Simulation summary

YRu2Si2(100) in I4/mmm, no. 139, 8.3 Å thick / r²SCAN+rVV10 / work function: 4.52 eV
CdHgZn2P2BrCl in Cm, no. 8 / r2SCAN (remark: doubtful) / harmonic mean of the directional hole effective masses: 0.519 m₀